formula & space group & method & remark & energy difference ΔE with respect to the P422 ordered configuration [meV per atom] \\
\hline
Ag$_{3}$AuIn$_{8}$ & Ibam & BEEF-vdW & doubtful: it includes the strain energy of another functional's geometry & -0.771 \\